First-principles data

CCSD(T)//ωB97X-D3(BJ) run on gas-phase dissociative ionization e⁻ + PHMe2 → PHMe + CH3⁺ + 2 e⁻ (remark: not checked against measurements) finished: 0 K thermochemical limit for the reaction = 12.85 eV
CCSD(T)//ωB97X-D3(BJ) run on F atom elimination from AsF₃ upon gas-phase electron capture to leave the AsF₂⁻ anion (remark: not checked against measurements) finished: 0 K thermochemical limit for the reaction = 3.89 eV
ωB97M-V//ωB97X-D3(BJ) run on gas-phase dissociative electron attachment e⁻ + B(CH2tBu)Cl2 → B(CH2tBu)Cl + Cl⁻ (remark: not checked against measurements) finished: 0 K thermochemical limit for the reaction = 1.63 eV
ωB97M-V//ωB97X-D3(BJ) run on electron-induced heterolytic dissociation Pt(CO)₂(PF₃) → Pt(CO)(PF₃)⁻ + CO⁺ in the gas phase (remark: not checked against measurements) finished: 0 K thermochemical limit for the reaction = 14.40 eV
CCSD(T)//ωB97X-D3(BJ) run on DEA reaction of an isolated Ir(OAc) molecule yielding Ir⁻ and neutral OAc (remark: not checked against measurements; a ground state's spin is unsure) finished: 0 K thermochemical limit for the reaction = 1.54 eV
B2GP-PLYP-D3(BJ)//ωB97X-D3(BJ) run on gas-phase dissociative electron attachment e⁻ + SiH2(OiPr) → SiH(OiPr) + H⁻ (remark: not checked against measurements) finished: 0 K thermochemical limit for the reaction = 1.79 eV
ωB97M-V//ωB97X-D3(BJ) run on the gas-phase dissociative electron attachment e⁻ + GeMe3Br → GeMe3 + Br⁻ (remark: not checked against measurements) finished: 0 K thermochemical limit for the reaction = 0.59 eV
ωB97M-V//ωB97X-D3(BJ) run on the gas-phase dissociative ionization e⁻ + AlCl2(NMe2) → AlCl(NMe2) + Cl⁺ + 2 e⁻ (remark: not checked against measurements) finished: 0 K thermochemical limit for the reaction = 18.19 eV